At the r2SCAN level, a neutral vacancy on the O sublattice in wolframite-type ZnWO4 (oxygen-rich environment) shows a formation energy E_f of 5.2 eV.
According to r2SCAN, triclinic RuP (P-1) has a shear modulus of elasticity of 104 GPa and a modulus of elasticity in tension of 269 GPa.
At the r2SCAN level, rhombohedral Zr5Cd4PbB8 (R3m) shows a weighted surface energy of the Wulff shape of 0.93 J/m2, a dominant facet family's share of the equilibrium crystal shape (ECS) area of 68 % and an elongation of the equilibrium morphology of 1.
According to r2SCAN, the (121) surface of LaLuO3 (Pnma) has a surface formation energy of 1.2 J/m2.
At the r2SCAN level, hexagonal SrCuGe (P63/mmc) shows a mass per unit volume of 5.30 g/cm3, a decomposition energy (negative if stable) of 18 meV per atom, a cohesive energy of 3.65 eV per atom and a total DOS at the Fermi energy of 0.74 per eV per atom.
According to r2SCAN+rVV10, orthorhombic RbNa2As (Pmmn) has a bulk modulus B_0 of 16 GPa.
At the r2SCAN+rVV10 level, rhombohedral Ba2Sr2ZrW3O6N6 (R-3m) shows a V/N of 13 Å^3/atom.
According to r2SCAN+rVV10, monoclinic Li2TbYTe4 (Cm) has a mass per unit volume of 5.61 g/cm3 and a decomposition energy (negative if stable) of 27 meV per atom.
According to r2SCAN, monoclinic TiMoAl2Si2 (C2) has a decomposition energy (negative if stable) of 96 meV per atom and a total DOS at the Fermi energy of 0.40 per eV per atom.
According to r2SCAN, tetragonal Cu4Al (I4/m) has a magnetization M of 0.0 Bohr magnetons per atom.
According to r2SCAN, orthorhombic Y3Ni2RhSb3 (Pnma) has a formation energy of -1.0 eV per atom.
At the r2SCAN level, cubic MnRh4Ga3 (Fd-3m) shows a max. atomic moment of 3.93 μ_B, a μ_0M of 0.50 T, a spin polarization ratio at the Fermi energy (absolute value) of 7 % and an energy gain of the FM state over the most stable alternative spin configuration of 38 meV per magnetic atom.